Simulation summary

optB88-vdW//rev-vdW-DF2 gives surface decomposition of SiClI3* to SiClI2* + I* on the Si termination of CoSi2(111) (remark: the same calculation in rev-vdW-DF2 missed its lab check) a transition-state energy relative to the adsorbed reactant of 0.35 eV and a transition-state energy relative to the gas-phase reactant of -0.47 eV. RPBE//rev-vdW-DF2 gives the loss of one H atom from adsorbed N2H4 to the Rh(111) surface, leaving NH2NH* and H*, at a NH precoverage of 7.9 per nm² (cell cross-section 1.01 nm^2) (remark: the layer rearranges into a higher form than its reference, and a lower one may exist; the reactant is unbound in this method, so this means little) a transition-state energy relative to the adsorbed reactant of 1.37 eV. optB88-vdW//rev-vdW-DF2 predicts that the reaction cyclo[CCHCHCHCH]* → cyclo[CCCHCHCH]* + H* on Al/Sc-terminated Al3Sc(111) precovered with 13.8 Al per nm² (cell cross-section 1.16 nm^2) (remark: the same calculation in rev-vdW-DF2 missed its lab check on clean surfaces' barriers) has a transition-state energy relative to the adsorbed reactant of 1.01 eV and a ΔE_a,app (covered − clean), with gas-phase reference states of 0.27 eV. rev-vdW-DF2 predicts that CH2CHCCH* dissociation to CH2CHCC* + H* on the RhAl(110) surface exposing both Al and Rh (remark: this method missed its lab check) has a transition-state energy relative to the adsorbed reactant of 1.21 eV and a transition-state energy relative to the gas-phase reactant of -1.16 eV. rev-vdW-DF2 predicts that the elementary reaction SiH2I2* → SiHI2* + H* on Si-terminated MoSi2(112) (tetragonal phase) at a preadsorbed Si coverage of 16.9 nm⁻² (cell cross-section 1.24 nm^2) (remark: this method missed its lab check on clean surfaces' barriers; the surface itself rearranges; the layer rearranges into a lower form than its reference; the layer has a lower arrangement that the search missed; counts from the reactant's rearranged layer; a lower path, on which other bonds change too, may exist) has a transition-state energy relative to the adsorbed reactant of 0.26 eV and an E_TS − E(separately adsorbed products) of 1.64 eV. optB88-vdW//rev-vdW-DF2 predicts that the reaction CH2CHCHC* → CHCHCHC* + H* on Al/Ni-terminated NiAl(110) (remark: the same calculation in rev-vdW-DF2 missed its lab check) has a transition-state energy relative to the adsorbed reactant of 0.62 eV. rev-vdW-DF2 gives surface decomposition of AlF3* to AlF2* + F* on the Al termination of RuAl(100) (remark: this method missed its lab check) a transition-state energy relative to the adsorbed reactant of 1.08 eV and a transition-state energy relative to the gas-phase reactant of -1.64 eV. RPBE//rev-vdW-DF2 predicts that the reaction Cu(hfac)2* → Cu(hfac)* + hfac* on Al-terminated θ-CuAl2(001) precovered with 1.1 hfac per nm² (1.83 nm² cell, hfac: hexafluoroacetylacetonate) (remark: the surface itself rearranges; the layer rearranges into a higher form than its reference, and a lower one may exist; only an estimate, as no saddle converged) has a transition-state energy relative to the adsorbed reactant of 0.13 eV. RPBE//rev-vdW-DF2 gives the H-transfer step from adsorbed CCCCHO to the Ru(10-11) surface, CCCCHO* → CCCCO* + H* a transition-state energy relative to the adsorbed reactant of 0.70 eV. rev-vdW-DF2 gives the reaction Ru(tmm)(CO)3* → Ru(CO)3* + tmm* on Ru/Si-terminated CsCl-type RuSi(110) (tmm: trimethylenemethane) (remark: this method missed its lab check; the saddle is mainly another motion than the bond's breaking) a transition-state energy relative to the adsorbed reactant of 1.46 eV and a transition-state energy relative to the gas-phase reactant of 0.98 eV. optB88-vdW//rev-vdW-DF2 predicts that the splitting of adsorbed Ta(NH2)F2 into adsorbed Ta(NH2)F and one fluorine adatom on the nitrogen-terminated (10-11) plane of epsilon-phase TaN (remark: the same calculation in rev-vdW-DF2 missed its lab check) has a transition-state energy relative to the adsorbed reactant of 0.46 eV. rev-vdW-DF2 gives the reaction Ir(CH2CHCHCH2)(Cp)* → Ir(cyclo[CCHCHCHCH])(CH2CHCHCH2)* + H* on Ir(111) (remark: this method missed its lab check) a transition-state energy relative to the adsorbed reactant of 0.41 eV and a transition-state energy relative to the gas-phase reactant of -0.60 eV. optB88-vdW//rev-vdW-DF2 predicts that the H-transfer step from adsorbed AlHBr2 to the W(110) surface, AlHBr2* → AlBr2* + H* (remark: the same calculation in rev-vdW-DF2 missed its lab check) has a transition-state energy relative to the adsorbed reactant of 0.23 eV and a transition-state energy relative to the gas-phase reactant of -2.67 eV. optB88-vdW//rev-vdW-DF2 gives surface decomposition of SiH2Cl* to SiH2* + Cl* on the Si termination of Mo5Si3(110) (remark: the same calculation in rev-vdW-DF2 missed its lab check) a transition-state energy relative to the adsorbed reactant of 0.91 eV. rev-vdW-DF2 gives the Cl-transfer step from adsorbed SiHCl to the Mo(110) surface, SiHCl* → SiH* + Cl* (remark: this method missed its lab check; the barrier may be far too high, as the path may not begin at the reactant's lowest pose) a transition-state energy relative to the adsorbed reactant of 0.36 eV. optB88-vdW//rev-vdW-DF2 gives the elementary step *Ti(NH3)F4 → *Ti(NH2)(HF)F3 on the N/Ti-terminated (100) surface of TiN (remark: the same calculation in rev-vdW-DF2 missed its lab check) a transition-state energy relative to the adsorbed reactant of 1.53 eV. optB88-vdW//rev-vdW-DF2 gives the reaction SiCl* → Cl* + Si* on Si-terminated HfSi(210) (axes b < c < a) (remark: the same calculation in rev-vdW-DF2 missed its lab check) a transition-state energy relative to the adsorbed reactant of 0.18 eV. optB88-vdW//rev-vdW-DF2 predicts that CH2NH2* → CH2* + NH2* on Si-terminated TaSi2(10-12) (remark: the same calculation in rev-vdW-DF2 missed its lab check) has a transition-state energy relative to the adsorbed reactant of 1.29 eV. r²SCAN+rVV10//rev-vdW-DF2 gives surface decomposition of CHNH2* to CHNH* + H* on the Al termination of Al3Ta(110) (remark: the same calculation in rev-vdW-DF2 missed its lab check) a transition-state energy relative to the adsorbed reactant of 1.58 eV. RPBE//rev-vdW-DF2 predicts that surface decomposition of SiHBr3* to SiBr3* + H* on the Si termination of Mo3Si(110) (remark: the barrier may be too low, as DFT didn't follow the whole path; it probably has a faster way to split; the reactant is unbound in this method, so this means little) has a transition-state energy relative to the adsorbed reactant of 0.43 eV. r²SCAN+rVV10//rev-vdW-DF2 gives the reaction Al(CH3CH(CH3)O)(N(CH3)2)* → Al(N(CH3)2)* + CH3CH(CH3)O* on Al-terminated Al3Ti(110) (remark: the same calculation in rev-vdW-DF2 missed its lab check) a transition-state energy relative to the adsorbed reactant of 1.12 eV. optB88-vdW//rev-vdW-DF2 gives the reaction Zn(dmap)* → Zn* + dmap* on Ni(111) (dmap: 1-dimethylamino-2-propoxide) (remark: the same calculation in rev-vdW-DF2 missed its lab check) a transition-state energy relative to the adsorbed reactant of 0.58 eV. RPBE//rev-vdW-DF2 predicts that AlCl2F* -> AlClF* + Cl* on γ-TiAl(110) with Al termination has a transition-state energy relative to the adsorbed reactant of 0.32 eV and a transition-state energy relative to the gas-phase reactant of -1.08 eV. optB88-vdW//rev-vdW-DF2 predicts that SiF3N(CH3)2* → N(CH3)2* + SiF3* on the Si-terminated C49-TiSi2(021) surface (a < c < b) (remark: the same calculation in rev-vdW-DF2 missed its lab check; DFT didn't follow the whole path) has a transition-state energy relative to the adsorbed reactant of 0.75 eV and a transition-state energy relative to the gas-phase reactant of 0.12 eV.